r2SCAN+rVV10 run on bare (11̄02) surface of α-Al₂O₃, C atom (in C2H5S; bonded to 3 H and C) of reacted EtSH (split into C2H5S (on Al) and H (on O)), coverage 0.82 per nm² (remark: other products may be lower) finished: shortest bond length C-H = 1.09 Å, longest bond length C-H = 1.10 Å, bond length C-C = 1.52 Å, height above the adsorbate-free surface's top heavy atom = 2.2 Å
r2SCAN+rVV10 run on hydroxylated monoclinic HfO2(-111), with 2.3 terminal OH and 2.3 bridging OH per nm², C atom (bonded to 3 H and Al) of intact adsorbed AlMeCl2, coverage 0.76 per nm² (remark: a bond of the surface opens) finished: shortest bond length C-H = 1.09 Å, longest bond length C-H = 1.10 Å, bond length C-Al = 1.96 Å, height above the adsorbate-free surface's top heavy atom = 2.7 Å